Simulation summary

Formula	System	Theory	Bader charge of the reacting Ru atom at the transition state [e]	Bader charge of the reacting N atom at the transition state [e]	Bader charge of the reacting H atom at the transition state [e]
bare Ru(0001) surface	reaction NH3 → NH2* + H* (dissociative adsorption), lateral cell area of 1.01 nm²	r²SCAN+rVV10	0.10	-1.05	0.12